Ag2HgSiSeTe3 (space group Cm, no. 8) | MS-B86bl | formation energy: -0.1 eV/atom
Na2Ca2SbBi (space group P4mm, no. 99) | PBEsol+D3(BJ) | formation energy: -0.6 eV/atom
ZnTl2Se4 (space group I-4, no. 82) | r2SCAN+D3(BJ) | formation energy: -0.4 eV/atom
ZrNb3C2N2 (space group Pmmm, no. 47) | DFT (LDA) (remark: doubtful: it includes the strain energy of another functional's geometry) | formation energy: -1.2 eV/atom